Computed values

LiScO$_{2}$ (001) (P4$_{1}$2$_{1}$2), 9.9-Å-thick slab by MACE-MPA-0 (machine-learned potential) => surface formation energy 1.18 J m⁻²
BaCu2As2 (I4/mmm), (101) surface, 7.9 Å film by DFT (PBEsol) => surface formation energy 0.66 J m⁻²